Calculated properties

ωB97M-V/SMD//B3LYP-D4 predicts that the Ga-O bond-breaking reaction in aqueous etching of Ga silicate by the F⁻ ion (cluster model Ga(OH)$_{2}$(H$_{2}$O)-OSi(OH)$_{3}$) (3 additional explicit water molecules, 1 M etchant, pathway in which the metal first binds the incoming group) (remark: this method missed its lab check; includes the metal's uptake of water; the metal may hold too few waters; forms with a further bridge, which can be much lower, were left out) has an electronic energy change from separated reactants to the intermediate in which the metal has gained a ligand other than water and the bond is still intact of -117.1 kJ/mol and a second-transition-state electronic energy ΔE measured from the isolated reactants (Ga–O bond scission accompanied by 2 H transfers) of -47.6 kJ/mol.